Formula  Symmetry  System  Method  Remark  Result  expt.
scheelite-type lanthanum orthoarsenate  -  -  rev-vdW-DF2  -  E<sub>form</sub> -2.55 eV per atom  LaAsO4 (P21/c): formation enthalpy -1556.9 kJ/mol, or -2.6894 eV/atom (298 K)
Hf2MnVPt4  Cmmm  -  PET-OMat-S (machine-learned potential)  without LO-TO splitting  highest optical phonon frequency at Γ 217 cm⁻¹  -
orthorhombic Cu<sub>2</sub>NiSc<sub>3</sub>  #65  +3% equibiaxial strain in (001)  DFT-PBEsol  -  calculated band gap 0.00 eV  -
monoclinic Bi<sub>6</sub>In<sub>3</sub>CaSr<sub>2</sub>  #12  under +1.5% shear between [001] and [010]  DFT (r2SCAN)  -  lowest zone-center optical phonon frequency (negative if imaginary) 15.05 cm⁻¹  -
FrK3I4  Cmmm  -  r2SCAN+D3(BJ)-ATM  -  lowest zone-center optical phonon frequency (negative if imaginary) 23.81 cm⁻¹; average electronic part of the relative permittivity 2.765; orientationally averaged refractive index in the long-wavelength limit 1.663  -
monoclinic ordered W<sub>0.5</sub>Mo<sub>0.5</sub>Ni  #6  -  MACE-MPA-0 (machine-learned potential)  -  V/N 13.2 A^3/atom  -
rhombohedral LiSbSe<sub>2</sub>  #166  -  PET-OMat-S (machine-learned potential)  -  C<sub>44</sub> 19.29 GPa; Poisson's ratio (Hill) 0.261; polycrystalline longitudinal sound velocity 3.678 km/s; shear sound speed (polycrystalline) 2.093 km/s; elastic-constant Debye temperature T<sub>D</sub> 241.8 K  -
montroydite (HgO)  Pnma  +1.12% shear strain between [100] and [001]  DFT (LDA)  -  total energy per atom referenced to zero strain 0.057 meV atom⁻¹; shear stress 0.106 GPa  -